| Formula | Case | Theory | Remark | Result |
|---|---|---|---|---|
| hydroxylated ZrO₂ (monoclinic) (-111), 4.5 bridging OH/nm^2 | reaction O-H* + TiCl4 → O-TiCl3* + HCl (first ligand exchange), lateral cell area of 1.33 nm² | rev-vdW-DF2//r2SCAN+rVV10 | not checked against measurements | adsorption energy before reaction (negative if bound) -2.38 eV; reaction energy (from the separated reactants to the separated products) -1.63 eV; reaction energy (from the separated reactants to the adsorbed products, before desorption) -2.04 eV; desorption energy of the gaseous product 0.41 eV |
| Si(111), with one H on each top Si atom | etch step (*Si)3SiH + Br2(g) → (*Si)2SiHBr + *SiBr (Br2 breaking the Si-Si back bond), 1.15 nm² cell | RPBE//r2SCAN+rVV10 | not checked against measurements | adsorption energy before reaction (negative if bound) 0.10 eV |
| otherwise H-covered Si(001)-2×1 | reaction SiH2Cl2(g) → SiHCl2* + H* (dissociative adsorption; SiHCl2 goes to the Ge atom and H to the Si atom) at the two atoms of one dimer (bare Si and bare Ge), 2.36 nm² cell | ωB97M-V//r2SCAN+rVV10 | not checked against measurements | adsorption energy before reaction (negative if bound) -0.44 eV; reaction energy (from the separated reactants to the product) -2.36 eV |
| clean (101) surface of anatase TiO₂ | etch step *Ti + *OH + HCl(g) → *Ti-Cl + H2O(g) (HCl turning OH into H2O; once the site has reacted with 1 HCl), A = 1.16 nm² per surface cell | RPBE//r2SCAN+rVV10 | not checked against measurements | adsorption energy before reaction (negative if bound) -0.11 eV; reaction energy (from the separated reactants to the separated products) 0.05 eV; reaction energy (from the separated reactants to the adsorbed products, before desorption) -0.10 eV; desorption energy of the gaseous product 0.14 eV |